First-principles data

α-quartz silica (P3₂21, #154), interstitial chromium, with the pure elements as reservoirs; rev-vdW-DF2 with HSE06 band edges (remark: a lower state may be missing; not checked against measurements); formation energy for EF in the middle of the band gap: 2.97 eV; favoured charge state with the Fermi energy at the middle of the band gap: 1 e
cubic boron phosphide, interstitial tungsten, with the pure elements as reservoirs; rev-vdW-DF2 with HSE06 band edges (remark: a lower state may be missing; not checked against measurements); formation energy for EF in the middle of the band gap: 6.91 eV; favoured charge state with the Fermi energy at the middle of the band gap: 0.00 e
sinoite (disilicon dinitride oxide), interstitial iron, with the pure elements as reservoirs; rev-vdW-DF2 with HSE06 band edges (remark: a lower state may be missing; not checked against measurements); formation energy for EF in the middle of the band gap: 3.66 eV; favoured charge state with the Fermi energy at the middle of the band gap: 1 e
ferroelectric lithium niobate, fluorine on the oxygen site, with the pure elements as reservoirs; rev-vdW-DF2 with HSE06 band edges (remark: not checked against measurements); formation energy for EF in the middle of the band gap: -1.60 eV; favoured charge state with the Fermi energy at the middle of the band gap: 1 e